Calculated properties

Calculations on Bi2GeS4 (Pnma) with r²SCAN shifted to the HSE06 gap + SOC yield a calculated onset above band gap of 0.17 eV, an onset of direct absorption at 10 per μm of 1.68 eV, a direct absorption at 589 nm of 22 per μm and an efficiency of an ideal solar cell 0.5 μm thick by direct absorption of 27.2 %.

With r²SCAN+rVV10 shifted to the HSE06 gap, we obtain for Cs2CrTiS4 (Fddd) a calculated onset above band gap of 0.07 eV, an onset of direct absorption at 10 per μm of 3.35 eV, a direct absorption at 589 nm of 4.1 per μm and an efficiency of an ideal solar cell 0.5 μm thick by direct absorption of 23.9 %.